Simulation summary

* *O3 → *O2 + *O on Ir(111) predosed with oxygen to 9.7 atoms nm⁻², 1.03 nm² cell: rev-vdW-DF2 (remark: this method missed its lab check on clean surfaces' barriers; the layer rearranges into a higher form than its reference, and a lower one may exist; the search may have missed a lower arrangement of the layer; the barrier may be too low, as DFT didn't follow the whole path) reverse barrier referenced to the products adsorbed separately 1.08 eV, apparent activation energy relative to the gas-phase reactant -1.57 eV
* the reaction Si2H6* → SiH3SiH2* + H* on Rh(111) precovered with 1.9 acac per nm², 1.57 nm² cell, acac: acetylacetonate: optB88-vdW//rev-vdW-DF2 (remark: the same calculation in rev-vdW-DF2 missed its lab check on clean surfaces' barriers; a bond is so stretched that an adsorbate may be little more than its pieces; an adsorbed state may be short-lived; the saddle is mainly another motion than the bond's breaking) reverse barrier referenced to the products adsorbed separately 4.07 eV
* reaction Ru(acac)2(CO)2* → Ru(CH3C(O)CHC(CH2)O)(acac)(CO)2* + H* on Ru(0001) precovered with 15.7 Si per nm², 1.59 nm² cell, acac: acetylacetonate: optB88-vdW//rev-vdW-DF2 (remark: the same calculation in rev-vdW-DF2 missed its lab check on clean surfaces' barriers; an adsorbed state may be short-lived; the search may have missed a lower arrangement of the layer; the barrier may be too low, as DFT didn't follow the whole path) reverse barrier referenced to the products adsorbed separately 2.77 eV
* the reaction CH* → C* + H* on Mo(110) precovered with 10.7 O per nm², 1.12 nm² cell: optB88-vdW//rev-vdW-DF2 (remark: the same calculation in rev-vdW-DF2 missed its lab check on clean surfaces' barriers; the layer rearranges into a lower form than its reference; the layer has a lower arrangement that the search missed; the layer rearranges into a higher form than its reference, and a lower one may exist) reverse barrier referenced to the products adsorbed separately 1.08 eV
* SiH2* decomposition to SiH* + H* over Co/Si-terminated CoSi(100) with 12.8 atoms/nm² of predeposited silicon, 1.17 nm² cell: RPBE//rev-vdW-DF2 (remark: the surface itself rearranges; the layer rearranges into a higher form than its reference, and a lower one may exist) reverse barrier referenced to the products adsorbed separately 0.55 eV
* the reaction SiH2Cl2* → SiH2Cl* + Cl* on Si-terminated C54-TiSi2(111) precovered with 8.8 Br per nm², 1.36 nm² cell: optB88-vdW//rev-vdW-DF2 (remark: the same calculation in rev-vdW-DF2 missed its lab check on clean surfaces' barriers; the surface itself rearranges; an adsorbed state may be short-lived; the layer has a lower arrangement that the search missed; counts from the reactant's rearranged layer; the top may be too high, as its layer is in a higher form than the reactant's; the search may have missed a lower arrangement of the layer; may include a further rebuilding of the surface; the layer is metastable; only an estimate, as no saddle converged) reverse barrier referenced to the products adsorbed separately 2.51 eV
* HCl* → Cl* + H* on Si-terminated tetragonal MoSi2(112) with 9.7 preadsorbed N atoms per nm², 1.24 nm² cell: optB88-vdW//rev-vdW-DF2 (remark: the same calculation in rev-vdW-DF2 missed its lab check on clean surfaces' barriers; the surface itself rearranges; the layer rearranges into a lower form than its reference; the layer has a lower arrangement that the search missed; the barrier may be too high, as the path starts above the reactants' lowest state; may include a further rebuilding of the surface) reverse barrier referenced to the products adsorbed separately 2.82 eV
* reaction (Cp)* → cyclo[CCHCHCHCH]* + H* on Al/Ni-terminated NiAl(110) precovered with 12.8 Al per nm², 0.94 nm² cell: RPBE//rev-vdW-DF2 reverse barrier referenced to the products adsorbed separately 1.02 eV, transition-state destabilisation relative to the clean surface, both energies referenced to the gas (positive = less stable) 0.12 eV
* N loss from CHC(CH)N* to give CHCCH* and N* on the Si-terminated (111) facet of CoSi2 already carrying 16.1 Si adatoms per nm², 1.12 nm² cell: optB88-vdW//rev-vdW-DF2 (remark: the same calculation in rev-vdW-DF2 missed its lab check on clean surfaces' barriers; the surface itself rearranges; the products may have a lower form, or attract) reverse barrier referenced to the products adsorbed separately 1.33 eV
* reaction HCl* → Cl* + H* on Ni/Si-terminated NiSi(111) precovered with 3.5 Cl per nm², 1.16 nm² cell: optB88-vdW//rev-vdW-DF2 (remark: the same calculation in rev-vdW-DF2 missed its lab check on clean surfaces' barriers; the layer rearranges into a higher form than its reference, and a lower one may exist) reverse barrier referenced to the products adsorbed separately 1.22 eV
* fragmentation of adsorbed WCl5 into adsorbed WCl4 and one chlorine adatom on the Si-terminated (112) face of tetragonal WSi2 with silicon predeposited at an areal density of 14.5 atoms/nm², 1.24 nm² cell: r2SCAN+rVV10//rev-vdW-DF2 (remark: the same calculation in rev-vdW-DF2 missed its lab check on clean surfaces' barriers; the surface itself rearranges; an adsorbed state may be short-lived; the search may have missed a lower arrangement of the layer) reverse barrier referenced to the products adsorbed separately 1.00 eV